Calculated properties

At the r²SCAN level, the (11-20) face of ordered PbS0.5Se0.5 (space group R-3m, no. 166) (4.2 Å slab) shows a VBM depth below vacuum of 4.99 eV. According to LDA, an isolated sheet of In3GaSe3S (remark: doubtful) has a VBM depth below vacuum of 5.98 eV. At the LDA level, the (001) surface of Pb3SSe2 (space group Immm) (12.8 Å film) shows a VBM depth below vacuum of 4.94 eV. According to PBE, the (11-20) face of ordered GaP0.2As0.8 (space group R3m, no. 160) (6.0 Å slab) has a VBM depth below vacuum of 5.08 eV. At the PBEsol level, the (11-20) face of HgGaAlO4 (space group R3m, no. 160) (6.3 Å slab) shows a VBM depth below vacuum of 6.55 eV. At the HSE06 level, the (010) face of Mg2SnS3 (space group Immm, no. 71) (5.5 Å slab) shows a VBM depth below vacuum of 5.23 eV. According to r²SCAN, the (100) surface of Ag2HgSiTe4 (space group I-42m) (12.6 Å film) has a VBM depth below vacuum of 5.61 eV. When SnS2 (P-3m1) is measured, the ionisation energy is 6.54 eV. According to HSE06@PBE, a sheet of 2H-SnS2 (space group P-3m1) (2 layers) has a VBM depth below vacuum of 7.29 eV. As measured, HgTe (F-43m) has an ionisation energy of 5.5 eV (photoelectric threshold). At the PBE level, the (110) face of HgTe (space group F-43m, no. 216) (7.1 Å slab) shows a VBM depth below vacuum of 4.97 eV. At the PW91 level, the (001) surface of Li2HOI (space group Pnma) (13.0 Å film) shows a VBM depth below vacuum of 5.85 eV. At the HSE06 level, the (11-20) face of Sn4PbS3Te2 (space group R3m, no. 160) (8.6 Å slab) shows a VBM depth below vacuum of 4.82 eV. According to LDA, the (11-20) face of ordered In0.5Ga0.5N (space group P3m1, no. 156) (6.6 Å slab) has a VBM depth below vacuum of 5.75 eV.